Simulation summary

- bare MgO (100) substrate, surface Mg atom (bonded to 4 O, and to F and C of the adsorbate; 0.1 Å above the adsorbate-free surface's top heavy atom) beside reacted CF2 (split into CO (with O from the slab, on Mg) and 2 × F (on Mg)), 0.71 nm⁻² coverage: r2SCAN ΔSCF on r2SCAN+rVV10 geometries (remark: its lab check passed, but had no case like this; other products may be lower) Mg 2p3/2 binding energy shift relative to the substrate peak 0.99 eV, Mg 2p3/2 initial-state shift vs. the substrate line 0.69 eV, final-state relaxation term in BE(Mg 2p3/2) − BE(substrate Mg 2p3/2) 0.30 eV